the study of a defect (r²SCAN, against HSE06's band edges) run on YAl2N3 (Cmc21), interstitial Na finished: E_f(defect) at E_F = (E_V + E_C)/2 for the most favorable chemical potentials = 2.57 eV, interstitial formation energy at mid-gap (elemental reference) = 2.57 eV
the study of a defect (r²SCAN+rVV10, against HSE06's band edges) run on stannite Cu2ZnSiTe4, interstitial Fe finished: E_f(defect) at E_F = (E_V + E_C)/2 for the most favorable chemical potentials = 2.50 eV, interstitial formation energy at mid-gap (elemental reference) = 1.62 eV
the study of a defect (r²SCAN, against HSE06's band edges) run on SiB3 (Imma), interstitial Se finished: E_f(defect) at E_F = (E_V + E_C)/2 for the most favorable chemical potentials = 3.58 eV, interstitial formation energy at mid-gap (elemental reference) = 2.86 eV
the study of a defect (r²SCAN, against HSE06's band edges, with one trapped carrier's self-interaction removed) run on CdZnSi2P4 (I-4), Na on Zn's site finished: E_f(defect) at E_F = (E_V + E_C)/2 for the most favorable chemical potentials = 0.94 eV
the study of a defect (r²SCAN+rVV10, against HSE06's band edges) run on Bi3O2Se3 (I4/mmm), interstitial Co finished: E_f(defect) at E_F = (E_V + E_C)/2 for the most favorable chemical potentials = 1.35 eV, interstitial formation energy at mid-gap (elemental reference) = 0.26 eV
the study of a defect (r²SCAN+rVV10, against HSE06's band edges) run on ZnInAsSe (R3m), P-on-Se substitution finished: E_f(defect) at E_F = (E_V + E_C)/2 for the most favorable chemical potentials = 0.01 eV
the study of a defect (r²SCAN+rVV10, against HSE06's band edges) run on GeAsSe (Pnna), interstitial Na finished: E_f(defect) at E_F = (E_V + E_C)/2 for the most favorable chemical potentials = 0.75 eV, interstitial formation energy at mid-gap (elemental reference) = -1.22 eV
the study of a defect (r²SCAN, against HSE06's band edges, with one trapped carrier's self-interaction removed) run on monoclinic Ga2O3, Sr-on-Ga substitution finished: E_f(defect) at E_F = (E_V + E_C)/2 for the most favorable chemical potentials = 3.38 eV
the study of a defect (r²SCAN, against HSE06's band edges) run on ordered In0.25Al0.75N (Cm), vanadium-on-In substitution finished: E_f(defect) at E_F = (E_V + E_C)/2 for the most favorable chemical potentials = 0.16 eV
the study of a defect (r²SCAN, against HSE06's band edges, with one trapped carrier's self-interaction removed) run on Al2Mo3O12 (Pbcn), Zn-on-Al substitution finished: E_f(defect) at E_F = (E_V + E_C)/2 for the most favorable chemical potentials = 0.90 eV
the study of a defect (r²SCAN, against HSE06's band edges) run on orthorhombic Zr3N4, Ti-on-Zr substitution finished: E_f(defect) at E_F = (E_V + E_C)/2 for the most favorable chemical potentials = 0.60 eV
the study of a defect (r²SCAN+rVV10, against HSE06's band edges) run on 3R-MoSe2, interstitial Co finished: E_f(defect) at E_F = (E_V + E_C)/2 for the most favorable chemical potentials = 1.57 eV, interstitial formation energy at mid-gap (elemental reference) = 1.57 eV
the study of a defect (r²SCAN, against HSE06's band edges) run on Gd2S3-type Y2O3 (Pnma), O self-interstitial finished: E_f(defect) at E_F = (E_V + E_C)/2 for the most favorable chemical potentials = 1.64 eV, interstitial formation energy at mid-gap (elemental reference) = 0.54 eV
the study of a defect (r²SCAN, against HSE06's band edges, with one trapped carrier's self-interaction removed) run on ordered In0.75Al0.25P (P-43m), Ag-on-In substitution finished: E_f(defect) at E_F = (E_V + E_C)/2 for the most favorable chemical potentials = 1.52 eV
the study of a defect (r²SCAN, against HSE06's band edges) run on Be2GeSiN4 (I-4), Tl-on-Ge substitution finished: E_f(defect) at E_F = (E_V + E_C)/2 for the most favorable chemical potentials = 5.09 eV
the study of a defect (r²SCAN+rVV10, against HSE06's band edges) run on ordered Sb2Se2.25S0.75 (P-1), Sn-on-Sb substitution finished: E_f(defect) at E_F = (E_V + E_C)/2 for the most favorable chemical potentials = 0.38 eV
the study of a defect (r²SCAN, against HSE06's band edges) run on Zn2Mo3O8 (P63mc), Al-on-Mo substitution finished: E_f(defect) at E_F = (E_V + E_C)/2 for the most favorable chemical potentials = 1.22 eV
the study of a defect (r²SCAN, against HSE06's band edges) run on La3SnO6 (R-3), vanadium-on-Sn substitution finished: E_f(defect) at E_F = (E_V + E_C)/2 for the most favorable chemical potentials = 0.10 eV
the study of a defect (r²SCAN+rVV10, against HSE06's band edges) run on MgTe (F-43m), interstitial H finished: E_f(defect) at E_F = (E_V + E_C)/2 for the most favorable chemical potentials = 1.89 eV
the study of a defect (r²SCAN, against HSE06's band edges, with one trapped carrier's self-interaction removed) run on antifluorite Mg2C, C self-interstitial finished: E_f(defect) at E_F = (E_V + E_C)/2 for the most favorable chemical potentials = 1.57 eV, interstitial formation energy at mid-gap (elemental reference) = 1.57 eV
the study of a defect (r²SCAN, against HSE06's band edges) run on orthorhombic Y2W3O12, interstitial S finished: E_f(defect) at E_F = (E_V + E_C)/2 for the most favorable chemical potentials = 1.79 eV, interstitial formation energy at mid-gap (elemental reference) = 1.79 eV
the study of a defect (r²SCAN+rVV10, against HSE06's band edges) run on ordered CdSe0.75S0.25 (Pmn21), Sn-on-Se substitution finished: E_f(defect) at E_F = (E_V + E_C)/2 for the most favorable chemical potentials = 2.11 eV
the study of a defect (r²SCAN+rVV10, against HSE06's band edges) run on Ag2MgSiTe4 (I-42m), P on Te's site finished: E_f(defect) at E_F = (E_V + E_C)/2 for the most favorable chemical potentials = 0.78 eV
the study of a defect (r²SCAN+rVV10, against HSE06's band edges) run on ordered GaSb0.75As0.25 (P-43m), interstitial Ni finished: E_f(defect) at E_F = (E_V + E_C)/2 for the most favorable chemical potentials = 1.84 eV, interstitial formation energy at mid-gap (elemental reference) = 1.31 eV
the study of a defect (r²SCAN, against HSE06's band edges) run on n = 3 Ruddlesden–Popper Sr4Ti3O10, interstitial Au finished: E_f(defect) at E_F = (E_V + E_C)/2 for the most favorable chemical potentials = 4.14 eV, interstitial formation energy at mid-gap (elemental reference) = 4.14 eV
the study of a defect (r²SCAN+rVV10, against HSE06's band edges) run on Ag2ZnGeTe4 (I-4), Cr-on-Ge substitution finished: E_f(defect) at E_F = (E_V + E_C)/2 for the most favorable chemical potentials = 1.42 eV
the study of a defect (r²SCAN, against HSE06's band edges, with one trapped carrier's self-interaction removed) run on BaCa2O3 (P-3m1), Na on Ca's site finished: E_f(defect) at E_F = (E_V + E_C)/2 for the most favorable chemical potentials = -0.32 eV
the study of a defect (r²SCAN+rVV10, against HSE06's band edges) run on galena (PbS) (Fm-3m), interstitial C finished: E_f(defect) at E_F = (E_V + E_C)/2 for the most favorable chemical potentials = 4.43 eV, interstitial formation energy at mid-gap (elemental reference) = 4.43 eV
the study of a defect (r²SCAN+rVV10, against HSE06's band edges) run on Zn2Sn2SbP3 (C2), interstitial H finished: E_f(defect) at E_F = (E_V + E_C)/2 for the most favorable chemical potentials = 1.45 eV
the study of a defect (r²SCAN, against HSE06's band edges, with one trapped carrier's self-interaction removed) run on ZrO2 (Pca21), In on Zr's site finished: E_f(defect) at E_F = (E_V + E_C)/2 for the most favorable chemical potentials = 0.16 eV
the study of a defect (r²SCAN, against HSE06's band edges) run on zinc-blende ZnO, Cu-on-Zn substitution finished: E_f(defect) at E_F = (E_V + E_C)/2 for the most favorable chemical potentials = 0.83 eV
the study of a defect (r²SCAN+rVV10, against HSE06's band edges) run on Zn3TeSe2 (Cc), interstitial Be finished: E_f(defect) at E_F = (E_V + E_C)/2 for the most favorable chemical potentials = 2.33 eV, interstitial formation energy at mid-gap (elemental reference) = 2.10 eV